DFT results

r²SCAN+U gives CrNbVO₆ (space group No. 65) a formation energy of -2.64 eV per atom.
PBE gives La₂O₂Se (space group No. 139) a formation energy of -3.08 eV per atom.
PBE predicts that Sr₃SnN (space group No. 221) has a formation energy of -0.63 eV per atom.
r²SCAN gives MnFe₅Zr₂F₂₅ (space group No. 25) a formation energy of -3.01 eV per atom.